Simulation summary

| Formula | Symmetry | Case | Theory | Remark | Result |
|---|---|---|---|---|---|
| WC | No. 187 | vacancy-assisted Ru migration, C-site substitutional–vacancy pair, vacancy also on the C site | HSE06 on r2SCAN geometries | not checked against measurements; an upper bound; a hybrid on so coarse a k-mesh is unreliable in a metal; activation energies built on it missed their lab check | migration barrier within the (001) plane 4.04 eV |
| sphalerite (ZnS) | - | diffusion of S-site O via S vacancies, path: the lowest for long-range travel, charge +2 | HSE06 | not checked against measurements | activation barrier for hopping 1.76 eV; migration volume (positive if pressure raises the barrier) 14.5 Å^3; strain derivative of the migration barrier for biaxial strain in the (001) plane (tensile positive), minimum over orientations -88 meV/%; maximum ∂E<sub>m</sub>/∂ε<sub>biax</sub> over orientations, (001) plane, tensile strain positive -7 meV/%; lower limit over orientations of the slope of hopping barrier versus tensile strain, uniaxial loading along [110] -66 meV/%; upper limit over orientations of the slope of hopping barrier versus tensile strain, uniaxial loading along [110] 4 meV/% |
| MgO | Fm-3m | In migration by the vacancy mechanism, path: the lowest for long-range travel, on Mg's site, paired with a vacancy of Mg, charge -1 | r2SCAN | not checked against measurements | activation barrier for hopping 2.33 eV |
| ZrN | No. 225 | vacancy-assisted Pt migration, N-site substitutional–vacancy pair, vacancy also on the N site | optB86b-vdW on r2SCAN geometries | not checked against measurements; activation energies built on it missed their lab check | activation energy for migration in three dimensions 3.49 eV; energy of the highest solute–vacancy exchange transition state above the lowest-energy solute–vacancy pair 2.94 eV |
| diffusion of the pair of substitutional Cu and a vacancy on N sites along the Σ5 (310)[001] symmetric tilt grain boundary in rock-salt TiN | - | - | PBEsol | not checked against measurements | barrier height for diffusive migration along [001] 4.66 eV; barrier height for diffusive migration along [1-30] 3.61 eV; lowest-direction migration energy relative to bulk 0.77 eV; migration barrier in the easiest direction minus the bulk's, plus the segregation energy -3.65 eV |
| monoclinic ZrO<sub>2</sub> | - | Ca interstitial migration, path: the lowest for long-range travel within one plane, charge +2 | r2SCAN | not checked against measurements | activation barrier for hopping 2.15 eV |
| Al<sub>3</sub>Sc | No. 221 | Al vacancy (VAl) | RPBE | the same calculation in r2SCAN missed its lab check on diffusion in compounds | activation barrier for hopping 0.90 eV; Q (formation plus migration), stoichiometric crystal at 300 °C 1.98 eV |
| Pd2Al3 | P-3m1 | Pd on Al's site paired with one Al vacancy | r2SCAN | this method missed its lab check on diffusion in compounds; its lowest form is 2 × Al vacancy plus Pd interstitial; a lower path may exist | migration barrier in the basal plane 1.31 eV; Q⊥c (formation plus migration), stoichiometric crystal at 300 °C 5.40 eV; diffusion barrier within the basal plane with the lowest metastable state along the pathway as the energy zero 0.92 eV; activated-state energy for defect transport parallel to the basal plane, measured from the unreconstructed structure 0.97 eV; E<sub>m</sub> along c 1.25 eV; c-axis diffusion activation energy Q, E<sub>f</sub> + E<sub>m</sub>, stoichiometric composition at 300 °C 5.33 eV |
| CuAl<sub>2</sub> | No. 140 | vacancy-assisted In migration, Al-site substitutional–vacancy pair, vacancy also on the Al site | optB86b-vdW on r2SCAN geometries | not checked against measurements; activation energies built on it missed their lab check | migration barrier within the (110) plane 0.78 eV; upper limit on the migration energy for diffusion in all three dimensions 1.06 eV; energy of the highest solute–vacancy exchange transition state above the lowest-energy solute–vacancy pair 0.78 eV |
| TiSi<sub>2</sub> | No. 70 | Ta interstitial migration, lattice parameters a < b < c | PBEsol on r2SCAN geometries | not checked against measurements; a lower, disordered structure isn't counted | energy barrier for migration parallel to [101] 1.48 eV; activation energy for migration in three dimensions 1.73 eV; dissolution energy of Ta at the rate-limiting saddle point (reference: bulk tantalum) 4.54 eV; ΔE (true interstitial − most stable form, on a host atom's site) 0.40 eV; migration barrier for purely interstitial diffusion, without occupying a host lattice site 1.33 eV |
| Ti adatom on Al/Ti-terminated D022 Al3Ti(112) | - | without surface reconstruction | RPBE | the same calculation in r2SCAN missed its lab check on pure metals' adatoms; its lowest form is Ti on Al's site plus Al adatom; uses lower magnetic states in which it wasn't relaxed; this ideal face wouldn't be stable in equilibrium | migration energy perpendicular to [11-1] 1.04 eV; diffusion activation energy Q = E<sub>f</sub> + E<sub>m</sub> across [11-1], stoichiometric crystal at 300 °C 2.88 eV; hopping barrier across [11-1] measured from the deepest metastable state on the hop path 0.48 eV |
| ferroelectric orthorhombic HfO<sub>2</sub> | - | Au interstitial migration, path: the lowest for long-range travel along one line, charge +3 | PBEsol | not checked against measurements | activation barrier for hopping 1.93 eV |
| titanium monovacancy on the mixed silicon–titanium termination of FeB-type TiSi(001) | - | bulk-truncated surface, most stable termination | PBEsol | the same calculation in r2SCAN missed its lab check on pure metals' adatoms; a lower path may exist; this ideal face wouldn't be stable in equilibrium | migration energy perpendicular to [010] 2.79 eV; diffusion activation energy Q = E<sub>f</sub> + E<sub>m</sub> across [010], stoichiometric crystal at 300 °C 3.65 eV |
| Lu-site vacancy at the Lu/Si-terminated surface of the CrB-type LuSi(001) slab | - | without surface reconstruction | PBEsol | the same calculation in r2SCAN missed its lab check on pure metals' adatoms; a lower path may exist; this ideal face wouldn't be stable in equilibrium | migration energy perpendicular to [100] 2.92 eV; diffusion activation energy Q = E<sub>f</sub> + E<sub>m</sub> across [100], stoichiometric crystal at 300 °C 3.98 eV |
| diffusion of the interstitial C along the Σ3 (112)[1-10] symmetric tilt grain boundary in CsCl-type RuAl | - | - | RPBE | not checked against measurements | barrier height for diffusive migration along [1-10] 2.02 eV; barrier height for diffusive migration along [11-1] 2.56 eV; lowest-direction migration energy relative to bulk 0.47 eV; migration barrier in the easiest direction minus the bulk's, plus the segregation energy -0.85 eV |
| 4H-SiC | No. 186 | Fe interstitial migration, path: the lowest for long-range travel within one plane, charge 0 | PBEsol | not checked against measurements | activation barrier for hopping 2.17 eV |
| HfZrO<sub>4</sub> | No. 7 | Cr interstitial migration, an ordered alloy, path: the lowest for long-range travel along one line, charge 0 | PBEsol | a change of spin could lower the barrier; not checked against measurements | activation barrier for hopping 2.82 eV |
| NbN | P-6m2 | Cu migration by the vacancy mechanism, on N's site, paired with a vacancy of N | RPBE on r2SCAN geometries | not checked against measurements; activation energies built on it missed their lab check | migration barrier within the (001) plane 2.46 eV; upper limit on the migration energy for diffusion in all three dimensions 4.72 eV; energy of the highest solute–vacancy exchange transition state above the lowest-energy solute–vacancy pair 0.55 eV |
| zincblende GaAs | - | F interstitial migration, path: the lowest for long-range travel, charge -1 | r2SCAN | - | activation barrier for hopping 1.05 eV |
| zincblende BN | - | Ti interstitial migration, path: the lowest for long-range travel, charge +2 | r2SCAN | not checked against measurements | activation barrier for hopping 1.16 eV |
| hexagonal La<sub>2</sub>O<sub>3</sub> | - | Si interstitial migration, path: the lowest for long-range travel within one plane, charge 0 | r2SCAN | not checked against measurements | activation barrier for hopping 1.05 eV |
| HfN | No. 225 | vacancy-assisted Ti migration, Hf-site substitutional–vacancy pair, vacancy also on the Hf site | PBEsol on r2SCAN geometries | not checked against measurements; activation energies built on it missed their lab check | activation energy for migration in three dimensions 4.35 eV; energy of the highest solute–vacancy exchange transition state above the lowest-energy solute–vacancy pair 3.83 eV |
| RhSi | No. 62 | complex of one Rh atom on an Si site and one Si vacancy | RPBE | the same calculation in r2SCAN missed its lab check on diffusion in compounds; a lower path may exist | E<sub>m</sub> (∥ a) 1.44 eV; activation energy for diffusion along a (formation + migration), stoichiometric crystal at 300 °C 5.91 eV; migration energy along the b axis 0.77 eV; b-axis diffusion activation energy, E<sub>f</sub> + E<sub>m</sub>, stoichiometric crystal at 300 °C 5.25 eV; E<sub>m</sub> along c 1.44 eV; c-axis diffusion activation energy Q, E<sub>f</sub> + E<sub>m</sub>, stoichiometric composition at 300 °C 5.91 eV |
| Al atom adsorbed on Al/Cu-terminated CuAl(20-1) (C2/m phase) | - | lowest-energy (1×1) reconstruction found, cell with β = 125° | PBEsol | the same calculation in r2SCAN missed its lab check on pure metals' adatoms; this form of the face wouldn't be stable in equilibrium | E<sub>m∥</sub>, migration barrier in the [0-10] direction 0.41 eV; activation energy for diffusion along [0-10] (formation + migration), stoichiometric crystal at 300 °C 0.73 eV; migration energy perpendicular to [0-10] 1.01 eV; diffusion activation energy Q = E<sub>f</sub> + E<sub>m</sub> across [0-10], stoichiometric crystal at 300 °C 1.32 eV |